When PbLu2F2 (R-3m) is calculated with r2SCAN+D3(BJ), the density of states within about 0.2 eV of the Fermi level is 0.417 states/eV per atom.

We ran r2SCAN on Sc3N2S (Immm) and found that its density of states within about 0.2 eV of the Fermi level is 0.228 states/eV per atom.

When InMgCa (P4/nmm) (at 4 GPa) is calculated with r2SCAN, the density of states within about 0.2 eV of the Fermi level is 0.370 states/eV per atom.

We ran r2SCAN+D3(BJ)-ATM+SOC on GaRh3CaGe (P-6m2) (remark: doubtful) and found that its density of states within about 0.2 eV of the Fermi level is 0.531 states/eV per atom.